DFT results

Al2Pt (Fm-3m, no. 225), Al-site W by optB86b-vdW on r2SCAN geometries (remark: not checked against measurements) → dissolution energy of W with elemental bulk W and Al as reference states 2.72 eV
Al3Ni2 (P-3m1, no. 164), Ni-site Os by r2SCAN (remark: not checked against measurements) → dissolution energy of Os with elemental bulk Os and Ni as reference states 0.97 eV